DFT results

## ordered Ga0.875Al0.125As0.25Sb0.75 (Pm, #6)
PBEsol results
theoretical HOMO-LUMO gap: 0.000 eV

## Ge7S2SeTe4 (Cm, #8)
r2SCAN results
theoretical HOMO-LUMO gap: 0.158 eV